When MnNbCl6 (space group C2/c) is calculated with r²SCAN+U+rVV10, the in-plane electron mass is 6.9 m_0, the conduction-band density-of-states effective mass is 6.1 m_0, the Nc at 300 K is 3.8e+20 cm⁻³, the ΔE to next CB (same spin) is 0.00 eV, the separation between the spin-up and spin-down conduction band minima is 0.42 eV and the hole effective mass mh* is 7.2 m_0. When L12 NbZn3 (space group Pm-3m) is calculated with r²SCAN, the second-order elastic constant C11 is 216 GPa, the second-order elastic constant C12 is 96.9 GPa and the second-order elastic constant C44 is 99.1 GPa. When YCu2ZnGa (space group Imm2) is calculated with r²SCAN, the atomic volume is 16.8 Å^3/atom. We ran r²SCAN+rVV10 on the 119Sn nuclear gamma resonance (NGR) spectrum of NaAgSnCl4 (space group Imma) and found that its Sn Mössbauer isomer shift with respect to CaSnO3 or SnO2 is 4.39 mm/s, its Sn quadrupole splitting is 0.33 mm/s, its principal component of the electric field gradient at the tin site is -3.69 ×10²¹ V/m² and its asymmetry parameter of the electric field gradient at Sn is 0.69. We ran r²SCAN+rVV10 on NaBaAs2 (space group Pnma) and found that its perceptual lightness L* is 60, its a* coordinate in CIELAB color space is 0.00, its b* value is -9 and its chroma in the CIE L*a*b* colour space is 9. When Ru3PdGa4 (space group Pmmm) is calculated with r²SCAN, the unscreened intraband plasma energy is 5.09 eV, the minimum principal-axis bare plasma energy ħω_p,min is 4.61 eV, the lowest plasmon energy is 19.62 eV, the solar energy absorption of an opaque layer is 46 %, the daylight transmittance of a 10 nm film is 28 % and the spectral width of the indefinite-permittivity range is 0.00 eV. We ran r²SCAN+rVV10 on C12H8O4 (space group P-1) and found that its second-order elastic constant C44 is 48.2 GPa, its second-order elastic constant C55 is 12.7 GPa, its second-order elastic constant C66 is 11.2 GPa, its second-order elastic constant C14 is -4.0 GPa, its second-order elastic constant C15 is 1.9 GPa and its second-order elastic constant C16 is -0.8 GPa. We ran r²SCAN+rVV10 on CaAu2GeSe2S2 (space group C2) and found that its electron effective mass m* is 0.32 m_0. When AlSeCl7 (space group P1) is calculated with r²SCAN+rVV10, the energy above the convex hull is 0.0 meV per atom, the atomization energy per atom is 2.86 eV/atom and the density is 2.47 g/cm³. When C20H20AsF6O4S12 (space group P-1) is calculated with r²SCAN+rVV10, the nearest-neighbour C–H distance is 1.09 Å, the C–C nearest-neighbor distance is 1.36 Å, the nearest-neighbour C–O distance is 1.40 Å, the nearest-neighbour C–S distance is 1.73 Å and the nearest-neighbour As–F distance is 1.74 Å. We ran r²SCAN+rVV10 on PbTe2 (space group Pnnm) and found that its 6s-projected electron count per Pb site in the occupied bands is 1.9, its occupied Pb 6s band center relative to the valence band maximum is -8.04 eV, its 6p-projected electron count per Pb site in the occupied bands is 1.8, its 5s-projected electron count per Te site in the occupied bands is 1.8, its occupied Te 5s band center relative to the valence band maximum is -11.43 eV and its 5p-projected electron count per Te site in the occupied bands is 4.2. We ran r²SCAN on LaNi4In (space group Cmmm) and found that its unscreened intraband plasma energy is 3.49 eV, its minimum principal-axis bare plasma energy ħω_p,min is 3.36 eV, its lowest plasmon energy is 12.87 eV, its localized surface plasmon resonance quality factor −ε1/ε2 at 633 nm is 0.43, its solar energy absorption of an opaque layer is 36 % and its daylight transmittance of a 10 nm film is 26 %. When Mg4Ir2SnSi (space group P-6m2) is calculated with r²SCAN, the R at λ = 450 nm is 44 %, the R at λ = 550 nm is 50 %, the R at λ = 633 nm is 51 % and the R at λ = 650 nm is 50 %. We ran r²SCAN on the 193Ir nuclear gamma resonance (NGR) spectrum of MgIrAl (space group P-62m) and found that its site-averaged isomer shift δIS (rel. to Ir metal) is 1.60 mm/s. We ran r²SCAN on Na2LiCuTe2 (space group Ibam) and found that its electron effective mass along c is 0.20 m_0, its effective mass of electrons along the crystallographic b axis is 0.20 m_0 and its me*[100] is 0.21 m_0. We ran r²SCAN+rVV10 on Y8SnAs3Te4 (space group R-3m) and found that its intraband plasma frequency is 3.68 eV, its √⟨v_F²⟩ is 6.33 ×10⁵ m/s, its interconnect figure of merit ρλ is 24.1 ×10⁻¹⁶ Ω m², its minimum plasma frequency is 3.13 eV, its ħω_p (max) is 3.92 eV and its ρλ along the most favorable axis is 21.5 ×10⁻¹⁶ Ω m². We ran r²SCAN + spin-orbit coupling on KVOF4 (space group P21/c) and found that its spin-splitting energy ΔE (VB) is 0.00 meV, its valence-band spin-splitting strength αv is 0.00 eV Å, its conduction-electron spin splitting is 0.00 meV and its k-linear conduction-band spin-splitting coefficient is 0.00 eV Å. We ran r²SCAN on ZnPt2RhO6 (space group Cmmm) and found that its volume-normalised absorption cross-section of a small spherical particle in water over 400–700 nm is 9.4 μm²/μm³ and its volume-normalised absorption cross-section of a small spherical particle in water over 700–1350 nm is 7.2 μm²/μm³. When NaPuO2(CO3) (space group P6_3/mmc) is calculated with r²SCAN+U, the atomic volume is 12.8 Å^3/atom. We ran r²SCAN+U on β-CrPO4 and found that its electron effective mass m* is 2.90 m_0. We ran r²SCAN on VAlAsO (space group P4/nmm) and found that its resistivity–mean free path product along the worst axis is 48.3 ×10⁻¹⁶ Ω m². We ran r²SCAN on TaMnAl (space group R-3m) and found that its Ta 5d partial density of states at the Fermi level per eV per Ta atom is 0.72, its Mn 3d partial density of states at the Fermi level per eV per Mn atom is 0.65 and its Al 3p partial density of states at the Fermi level per eV per Al atom is 0.11. We ran r²SCAN on LaGa3 (space group P6_3/mmc) and found that its resistivity–mean free path product along the worst axis is 37.2 ×10⁻¹⁶ Ω m². When NH4Mg(HSO4)(SO4)·2H2O (space group P-1) is calculated with r²SCAN+rVV10, the conduction-band effective mass at 12° from [101] is 0.51 m_0, the electron effective mass at 20° from the b axis is 0.54 m_0 and the effective mass of electrons at an angle of 22° to the normal of the (100) plane is 0.55 m_0.